Computed values

PBEsol on r2SCAN geometries gives Na in solid solution in W (Pm-3n, cubic) (remark: the same calculation in r2SCAN missed its lab check on differences between solutes) an equilibrium activation energy for diffusion by the vacancy mechanism, relative to its most stable site of 6.00 eV.
optB86b-vdW on r2SCAN geometries predicts that V in solid solution in Hf (P63/mmc, hexagonal) (remark: the same calculation in r2SCAN missed its lab check on differences between solutes) has an equilibrium activation energy for diffusion by the vacancy mechanism, relative to its most stable site of 3.02 eV.
DFT-r2SCAN predicts that Ca in solid solution in Ru (P63/mmc, hexagonal) (remark: this method missed its lab check on differences between solutes) has an equilibrium activation energy for diffusion by the vacancy mechanism, relative to its most stable site of 4.28 eV.
RPBE on r2SCAN geometries predicts that Fe in solid solution in Ag (Fm-3m, cubic) (remark: the same calculation in r2SCAN missed its lab check on differences between solutes) has an equilibrium activation energy for diffusion by the vacancy mechanism, relative to its most stable site of 1.29 eV.